With HSE06 + spin-orbit coupling, we obtain for the AlSb/In0.875Ga0.125As heterojunction grown on InAs(001) a conduction band lineup (In0.875Ga0.125As measured from AlSb) of -1.353 eV, a valence band lineup (AlSb measured from In0.875Ga0.125As) of 0.190 eV, a calculated energy gap of AlSb of 1.419 eV and a calculated energy gap of In0.875Ga0.125As of 0.256 eV.
With r²SCAN+rVV10 with HSE06 band edges, we obtain for Zr3O(11-23) deposited on BeTe(110) (remark: this method failed a lab check: a barrier's change between two metals on one substrate) an n-type Schottky barrier of 1.18 eV and a p-type Schottky barrier of 1.21 eV.
With r²SCAN+rVV10, we obtain for Rh2S3(100) with a ScAl3(110) overlayer (remark: this method failed a lab check: work of separation) a work of interfacial separation of 2.30 J/m^2.
Calculations on a film of TiB on Ge(001) with DFT-r2SCAN yield an interface energy per unit area of 1.29 J/m^2.
Calculations on P63/mmc WSe2(0001) on Fm-3m Rb2S(111) with r²SCAN+rVV10 yield a work of interfacial separation of 0.25 J/m^2, a shortest nearest-neighbour distance across the interface of 3.64 Å and an interface dipole potential step ΔV of 1.17 eV.
With r²SCAN+rVV10, we obtain for Cu2MgSiSe4(010) with a PrNbO4(22-1) overlayer a work of interfacial separation of 0.80 J/m^2, a shortest nearest-neighbour distance across the interface of 1.99 Å and an interface dipole potential step ΔV of -0.44 eV.
Calculations on a Si3Ge(112) [diamond structure (110)]/AlGaAs2(112) [zincblende (110)] stack with r²SCAN+rVV10 (remark: not checked against measurements) yield a valence band lineup (Si3Ge measured from AlGaAs2) of 0.34 eV and a conduction band lineup (Si3Ge measured from AlGaAs2) of -0.58 eV.
With DFT-r2SCAN, we obtain for P substituting for Si at the TaSi2(10-10)/Si(001) interface (1.12·10¹⁴ at./cm²) (remark: the contact is strongly strained; an idealized interface; this method failed its lab check) an E(Si site, 2nd TaSi2 atomic layer) − E(main interface site) of 0.26 eV and a relative energy (Si site in bulk-like TaSi2 vs. main interface site) of 0.54 eV.
With DFT-r2SCAN, we obtain for a film of ScB2 on SiGe(001) an interface energy per unit area of 1.29 J/m^2.
Calculations on an InAs(100)/CuInTe2(001) stack, lattice match 2 with r²SCAN+rVV10 with HSE06 band edges (remark: not checked against measurements) yield a valence band lineup (InAs measured from CuInTe2) of -0.48 eV and a conduction band lineup (InAs measured from CuInTe2) of -1.02 eV.
With r²SCAN+rVV10, we obtain for ZnIn2Se4(100) with a TiAl(110) overlayer a shortest nearest-neighbour distance across the interface of 2.59 Å and an interface dipole potential step ΔV of -1.06 eV.
With r²SCAN with HSE06 band edges, we obtain for a film of AuGa2 on diamond(111) (remark: this method failed its lab check) an n-type Schottky barrier of 4.00 eV and a p-type Schottky barrier of 1.29 eV.
Calculations on a SrCO3(100)/Ga2Te5(101) stack with r²SCAN+rVV10 with HSE06 band edges yield a valence band lineup (SrCO3 measured from Ga2Te5) of -2.66 eV and a conduction band lineup (SrCO3 measured from Ga2Te5) of 2.24 eV.
With r²SCAN+rVV10, we obtain for ScAlN2(110) [wurtzite (10-10)] with a HfSe2(0001) overlayer a work of interfacial separation of 0.53 J/m^2, a shortest nearest-neighbour distance across the interface of 2.96 Å and an interface dipole potential step ΔV of 0.59 eV.
Calculations on an InS(010)/WSe2(0001) stack with r²SCAN+rVV10 with HSE06 band edges yield a valence band lineup (InS measured from WSe2) of -1.44 eV and a conduction band lineup (InS measured from WSe2) of -0.97 eV.
Calculations on Pd(100) deposited on AcCl3(10-11) with r²SCAN+rVV10 with HSE06 band edges (remark: this method failed a lab check: a barrier's change between two metals on one substrate) yield an n-type Schottky barrier of 2.82 eV and a p-type Schottky barrier of 3.46 eV.